{"compound": "Zn3InGaO6", "space_group": "R3m", "system": "point defect Cd_In, 1 in 4", "method": "PBEsol", "remark": "doubtful", "net spin moment of the cell [μB]": 0.376, "largest spin moment on one atom [μB]": 0.053}
{"compound": "Ga4Al2SbAs5", "space_group": "P3m1", "system": "Be substituting for Al (site 2 of 2), 25% Be", "method": "PBEsol", "remark": "doubtful", "net spin moment of the cell [μB]": 0.329, "largest spin moment on one atom [μB]": 0.049}
{"compound": "Hg2ZnS3", "space_group": "P3m1", "system": "point defect Vac_Hg[0] (site 1 of 2), 24-atom cell", "method": "PBE", "remark": "doubtful: the moment doesn't fit the electron count, so bands are partly filled on this k-mesh", "net spin moment of the cell [μB]": 0.774, "largest spin moment on one atom [μB]": 0.098}
{"compound": "K5Te3", "space_group": "I4/m", "system": "neutral K vacancy (15-fold site), 32-atom cell", "method": "PBE", "net spin moment of the cell [μB]": 0.999, "largest spin moment on one atom [μB]": 0.111}
{"compound": "hexagonal La2O3", "space_group": "P-3m1", "system": "point defect F_O (6-fold site), under +1% of biaxial strain in the (0001) plane, 1 in 18", "method": "LDA", "remark": "doubtful", "net spin moment of the cell [μB]": 0.000, "largest spin moment on one atom [μB]": 0.000}
{"compound": "Ge3N4", "space_group": "I-43d", "system": "C substituting for N, 12.5% C", "method": "r2SCAN+D3(BJ)", "remark": "doubtful", "net spin moment of the cell [μB]": 1, "largest spin moment on one atom [μB]": 0.472}
{"compound": "YInAlN3", "space_group": "P3m1", "system": "point defect Ti_Al, 1 in 9", "method": "PBE0+D3(BJ)", "remark": "doubtful", "net spin moment of the cell [μB]": 1, "largest spin moment on one atom [μB]": 0.638}
{"compound": "ferroelectric LiTaO3", "space_group": "R3c", "system": "point defect Vac_Ta[0], 40-atom cell", "method": "PBEsol", "net spin moment of the cell [μB]": 5, "largest spin moment on one atom [μB]": 0.638}
{"compound": "In2Ga2Se3Te", "space_group": "P3m1", "system": "point defect Bi_Te, 1 in 4", "method": "PBE+D3(BJ)", "remark": "doubtful", "net spin moment of the cell [μB]": 0.334, "largest spin moment on one atom [μB]": 0.083}
{"compound": "Ga5P2As3", "space_group": "I-4m2", "system": "point defect Vac_Ga[0] (next to 4 P), 30-atom cell", "method": "MS2", "remark": "doubtful: the moment doesn't fit the electron count, so bands are partly filled on this k-mesh", "net spin moment of the cell [μB]": 2.53, "largest spin moment on one atom [μB]": 0.180}
{"compound": "K6MnO4", "space_group": "P63mc", "system": "point defect Vac_Mn[0], 44-atom cell", "method": "WC", "net spin moment of the cell [μB]": 13, "largest spin moment on one atom [μB]": 4.023}
{"compound": "InGaAlP3", "space_group": "P3m1", "system": "Si substituting for P (next to 1 Ga and 3 In), 1 in 12", "method": "vdW-DF-C09", "remark": "doubtful: the moment doesn't fit the electron count, so bands are partly filled on this k-mesh", "net spin moment of the cell [μB]": 0.555, "largest spin moment on one atom [μB]": 0.196}
{"compound": "YAl3O6", "space_group": "R3", "system": "point defect Ge_Al (site 1 of 3), 8.33% Ge", "method": "r2SCAN", "net spin moment of the cell [μB]": 1, "largest spin moment on one atom [μB]": 0.331}
{"compound": "Sn3GeO8", "space_group": "Immm", "system": "point defect In_Sn (site 1 of 2), 1 in 6", "method": "PBEsol", "remark": "doubtful", "net spin moment of the cell [μB]": 0.141, "largest spin moment on one atom [μB]": 0.016}
{"compound": "KAuS", "space_group": "Cmcm", "system": "Bi substituting for S, 1 in 8", "method": "r2SCAN+rVV10", "net spin moment of the cell [μB]": 1, "largest spin moment on one atom [μB]": 0.201}
{"compound": "GeSi5N8", "space_group": "Pm", "system": "point defect Vac_N[0] (site 8 of 8), 28-atom cell", "method": "LDA", "remark": "doubtful: the k-mesh, or the interpolation on it, may be too coarse", "net spin moment of the cell [μB]": 0.376}
{"compound": "Co2NiAl3", "space_group": "P-3m1", "system": "point defect Vac_Ni[0], 36-atom cell", "method": "r2SCAN+rVV10", "remark": "doubtful", "net spin moment of the cell [μB]": 8.732}
{"compound": "rock-salt MgSe", "space_group": "Fm-3m", "system": "neutral Mg vacancy, 54-atom cell", "method": "LDA", "net spin moment of the cell [μB]": 0.001, "largest spin moment on one atom [μB]": 0.000}
{"compound": "Zn2Sn3O8", "space_group": "P63mc", "system": "P substituting for O (next to 3 Sn), 1 in 16", "method": "PBEsol", "net spin moment of the cell [μB]": 0.977, "largest spin moment on one atom [μB]": 0.220}
{"compound": "SiGe", "space_group": "P1", "system": "point defect Vac_Si[0] (site 4 of 6), 24-atom cell", "method": "PBEsol", "remark": "doubtful", "net spin moment of the cell [μB]": 0.121, "largest spin moment on one atom [μB]": 0.013}
{"compound": "HfGeO4", "space_group": "Cmmm", "system": "point defect Vac_Hf[0], 24-atom cell", "method": "r2SCAN", "net spin moment of the cell [μB]": 4, "largest spin moment on one atom [μB]": 0.692}
{"compound": "InSb", "space_group": "P3m1", "system": "point defect Vac_In[0], 36-atom cell", "method": "PBE", "remark": "doubtful: the moment doesn't fit the electron count, so bands are partly filled on this k-mesh", "net spin moment of the cell [μB]": 0.835, "largest spin moment on one atom [μB]": 0.043}
{"compound": "Al3PAsSb", "space_group": "P3m1", "system": "neutral Al vacancy (next to 1 As and 3 Sb), 24-atom cell", "method": "r2SCAN", "remark": "doubtful", "net spin moment of the cell [μB]": 0.000, "largest spin moment on one atom [μB]": 0.000}
{"compound": "WMoSe4", "space_group": "P-6m2", "system": "point defect Li_i[0], 24-atom cell", "method": "optB88-vdW", "remark": "doubtful", "net spin moment of the cell [μB]": 0.196, "largest spin moment on one atom [μB]": 0.067}
{"compound": "GeSi11", "space_group": "C2", "system": "point defect Vac_Si[0] (site 1 of 6), 36-atom cell", "method": "PBE", "remark": "doubtful: the moment doesn't fit the electron count, so bands are partly filled on this k-mesh", "net spin moment of the cell [μB]": 1.334, "largest spin moment on one atom [μB]": 0.095}
{"compound": "Cd2Zn3S4Se", "space_group": "R3m", "system": "point defect Vac_Zn[0] (next to 4 S), 40-atom cell", "method": "PBE+D3", "remark": "doubtful: the moment doesn't fit the electron count, so bands are partly filled on this k-mesh", "net spin moment of the cell [μB]": 1.579, "largest spin moment on one atom [μB]": 0.201}
{"compound": "NiZrF6", "space_group": "Fm-3m", "system": "point defect Al_Ni, 1 in 4", "method": "r2SCAN+rVV10", "net spin moment of the cell [μB]": 5, "largest spin moment on one atom [μB]": 1.515}
{"compound": "Ga2AlN3", "space_group": "Imm2", "system": "point defect Vac_Ga[0], 30-atom cell", "method": "PBEsol", "net spin moment of the cell [μB]": 3, "largest spin moment on one atom [μB]": 0.428}
{"compound": "In3GaSe2S2", "space_group": "P3m1", "system": "point defect As_S (site 2 of 2), 1 in 8", "method": "PBE+D3(BJ)", "remark": "doubtful: the moment doesn't fit the electron count, so bands are partly filled on this k-mesh", "net spin moment of the cell [μB]": 0.555, "largest spin moment on one atom [μB]": 0.062}
{"compound": "HfSiO4", "space_group": "F-43m", "system": "point defect Vac_Hf[0], 24-atom cell", "method": "PBEsol", "net spin moment of the cell [μB]": 4, "largest spin moment on one atom [μB]": 0.607}
{"compound": "Cu2InAlO4", "space_group": "Pnnm", "system": "point defect Vac_In[0], 32-atom cell", "method": "PBE", "net spin moment of the cell [μB]": 3, "largest spin moment on one atom [μB]": 0.281}
{"compound": "YAlO3", "space_group": "R32", "system": "point defect N_O (next to 2 Al and 2 Y), 16.7% N", "method": "WC", "net spin moment of the cell [μB]": 1, "largest spin moment on one atom [μB]": 0.528}